Simulation summary

Task: estimate the r2SCAN result for hafnium on the titanium site (HfTi) in TiTa₂Sb (space group P4₂/mmc, tetragonal) (1 in 8).
Answer: substitution energy 0.19 eV

Task: estimate the HSE12s+SOC result for the (110) Ti₃RhZn₂ surface (space group P4mm, tetragonal) (8.8 Å film) (remark: doubtful: it includes the strain energy of another functional's geometry).
Answer: E_surf 2.00 J/m^2

Task: estimate the PBEsol result for Ti3Mo2Co (space group P4/mmm).
Answer: lowest Γ-point phonon frequency excluding acoustic modes (imaginary reported as negative) 76.51 cm⁻¹

Q: What does PBEsol+DMFT give for iron on the cobalt site (FeCo) (site 5 of 5) in RuIr₂Co₉ (space group P-6m2, hexagonal) (11.1% Fe)?
A: The largest screened d-shell local moment in the paramagnetic phase is 0.796 Bohr magnetons and the largest unscreened (instantaneous) d-shell local moment is 2.002 Bohr magnetons.

Q: What does BEEF-vdW give for a neutral indium vacancy (VIn) (next to 2 As, 1 P and 1 Sb) in In₈PAs₆Sb (space group Pmm2, orthorhombic) (32-atom cell)?
A: The computed HOMO-LUMO gap is 0.000 eV.

Task: estimate the PBEsol result for the (11-20) Hg₂Zn₃Se₂Te₃ surface (space group R3m, rhombohedral) (8.6 Å film).
Answer: valence band maximum below the vacuum level 5.27 eV

Task: estimate the HSE06 result for a neutral Ir vacancy in Y2IrGa (space group P4/mmm) (32-atom cell, from the pure elements) (remark: doubtful: it includes the strain energy of another functional's geometry).
Answer: defect formation enthalpy ΔH_f 1.22 eV

Task: estimate the AM05 result for BaCuPS₄ (space group I-4, tetragonal) (remark: doubtful: it includes the strain energy of another functional's geometry).
Answer: formation energy per atom -0.81 eV atom⁻¹

Q: What does rev-vdW-DF2 give for titanium on the scandium site (TiSc) in Sc₄Ir₇Ge₆ (space group Im-3m, cubic) (1 in 8)?
A: The D(E) averaged from about 0.4 eV below to about 0.4 eV above E_F is 0.435 states/eV per atom.

Task: estimate the r2SCAN+D3(BJ)-ATM result for tantalum on the cadmium site (TaCd) in monteponite (cadmium oxide) (1 in 16).
Answer: D(E) averaged from about 0.4 eV below to about 0.4 eV above E_F 0.087 states/eV per atom

Task: estimate the AM05 result for La₅ScAs₂S (space group Cm, monoclinic) (remark: doubtful: it includes the strain energy of another functional's geometry).
Answer: mixing enthalpy with respect to C2/m Sc₆As₂S and C2/m La₆As₂S 42.41 meV/atom

Q: What does r2SCAN+SOC give for Hf₂IrSi₂ (space group P4/mbm, tetragonal) (remark: doubtful: it includes the strain energy of another functional's geometry)?
A: The formation energy per atom is -1.04 eV atom⁻¹.

Task: estimate the MACE-MPA-0 (machine-learned potential) result for a neutral Pd vacancy (site 2 of 3) in Pd5AuAl6 (space group P2/m) (24-atom cell, from the pure elements).
Answer: defect formation enthalpy ΔH_f 1.75 eV

Q: What does PBEsol give for the (11-20) Sc₄C₂F surface (space group R-3m, rhombohedral) (6.6 Å film)?
A: The D(E) averaged from about 0.2 eV below to about 0.2 eV above E_F is 0.670 states/eV per atom.

Task: estimate the MACE-MPA-0 (machine-learned potential) result for LaRu2AlO6 (space group Pmn21).
Answer: formation energy per atom -1.99 eV atom⁻¹

Q: What does HSE06 give for the (110) Mg₄RhNi surface (space group P4/mmm, tetragonal) (6.6 Å film)?
A: The workfunction is 3.83 eV.